| crystal | space group | theory | mean atomic volume [Å3/atom] |
|---|---|---|---|
| tetragonal CeMgF6 | P42/m, no. 84 | r²SCAN | 12.4 |
| tetragonal Lu2Co2Sn | P4/mbm, no. 127 | r²SCAN | 18.9 |
| tetragonal KCuCdSe2 | I-4m2, no. 119 | r²SCAN | 24.7 |
| tetragonal Mn2FePt | P4/mmm, no. 123 | GGA-PBE | 13.1 |